Simulation summary

Formula, Space group, System, Method, Remark, Surface energy γ [J/m^2]
Hg₂CdTe₃, No. 9, "(010) face, 13.8 Å thin film", HISS, doubtful: it includes the strain energy of another functional's geometry, 0.22
ZrGeO4, I41/amd, "(110) surface, 7.1 Å film", rigid-ion Morse (force field), -, 1.94
TiMgLi₂O₄, No. 119, "(100) face, 6.0 Å thin film", r²SCAN+D3(BJ)-ATM, -, 1.14
NiScLaP₂, No. 186, "(101̄0) face, 3.5 Å thin film", r²SCAN, -, 1.55
Cr₃Ca₂O₈, No. 12, "(110) face, 5.1 Å thin film", PBEsol+SOC, -, 0.69
MoCo2Pt, I-4m2, "(100) surface, 5.5 Å film", HSE06, doubtful: it includes the strain energy of another functional's geometry, 2.37
ordered Hf₀.₅Ti₀.₅Ag, No. 99, "(110) face, 4.7 Å thin film", PET-OMAD-S (machine-learned potential), -, 1.60
Pt₂BaAs₂, No. 139, "(100) face, 6.7 Å thin film", vdW-DF3-opt2, doubtful: it includes the strain energy of another functional's geometry, 0.99
TaTi2Si3, P2/m, "(100) surface, 8.4 Å film", r²SCAN, -, 1.86
Ba2HgAsSb, P21/m, "(010) surface, 9.4 Å film", r²SCAN+SOC, doubtful: it includes the strain energy of another functional's geometry, 0.59
AlIrMo, No. 74, "(001) face, 11.2 Å thin film", PET-OMat-S (machine-learned potential), -, 2.11
LuLaO₃, No. 156, "(112̄0) face, 3.7 Å thin film", MACE-MPA-0+D3(BJ) (machine-learned potential), -, 1.31
CuAu₃, No. 139, "(100) face, 5.9 Å thin film", HSE12s, doubtful: it includes the strain energy of another functional's geometry, 1.07
ordered W₀.₇₅Mo₀.₂₅, No. 139, "(100) face, 4.5 Å thin film", HSE12s, doubtful: it includes the strain energy of another functional's geometry, 3.53
ordered Sc₀.₅Ga₀.₂₅Al₀.₂₅N, No. 12, "(010) face, 7.7 Å thin film", LDA, doubtful: it includes the strain energy of another functional's geometry, 2.80
Al₄Ni₂Ru₃Nb, No. 38, "(010) face, 4.2 Å thin film", HSE06, doubtful: it includes the strain energy of another functional's geometry, 2.33